First-principles data

r2SCAN gives Sn2Ir3CoSc6 (I4mm) a volume of 18.6 Å³ per atom. TM predicts that Li3NbS3Te (R3m) (-2% biaxial strain in the (0001) plane) has a volume of 27.0 Å³ per atom. PBEsol gives TiAu2BaTe4 (I222) a volume of 31.3 Å³ per atom. SevenNet-0 (machine-learned potential) gives RuV2Ti (F-43m) a volume of 14.1 Å³ per atom. PET-OMAD-S (machine-learned potential) gives CdAg2GeS2Se2 (Fmm2) a volume of 23.9 Å³ per atom. MS-B86bl predicts that Si3C (Pmn21) (-1% biaxial strain in the (100) plane) has a volume of 14.7 Å³ per atom. HSE06 predicts that SnSrO2 (Pmmn) has a volume of 21.5 Å³ per atom. LDA gives ZnCd2S3 (P63mc) a volume of 22.4 Å³ per atom. SCAN+rVV10 gives NbSc3O (Pm-3m) a volume of 17.2 Å³ per atom. vdW-DF-cx predicts that AlIn2ScN4 (R-3m) (+2.4% biaxial strain in the (0001) plane) has a volume of 11.8 Å³ per atom. r2SCAN predicts that TaAu3Se2Te2 (Cmm2) has a volume of 29.5 Å³ per atom. r²SCAN+SOC gives AlGaMgSeS2Te (P1) (-1.6% biaxial strain in the (001) plane) a volume of 25.3 Å³ per atom. optB88-vdW gives SnNa2BeS4 (I-4) a volume of 22.5 Å³ per atom. PBEsol predicts that BaCaOS (P63mc) has a volume of 25.1 Å³ per atom. PBEsol gives CuIrCa2N2 (Pmmm) a volume of 15.6 Å³ per atom. PET-OMat-S (machine-learned potential) predicts that Ga2IrSc (Cmcm) (at 3 GPa) has a volume of 16.7 Å³ per atom. N12 predicts that Ta2ZrTiSi2 (I4mm) has a volume of 17.0 Å³ per atom. PBEsol predicts that Ga2In4P3As3 (P3m1) (at 2 GPa) has a volume of 24.2 Å³ per atom. optB88-vdW predicts that PtSnSeS2 (C2/m) (-1.5% biaxial strain in the (010) plane) has a volume of 24.9 Å³ per atom. HISS predicts that AlGa2In2As5 (I-4m2) has a volume of 24.5 Å³ per atom. PBEsol predicts that HfTiO4 (hafnium titanate) (P-421m) has a volume of 11.4 Å³ per atom. HISS predicts that Al2Ta3Zr (Fmm2) has a volume of 17.7 Å³ per atom. PBEsol predicts that Cs2K2SSe (R3m) has a volume of 40.6 Å³ per atom. r²SCAN+D3(BJ) gives ZrLiNO (Pmmn) a volume of 10.8 Å³ per atom.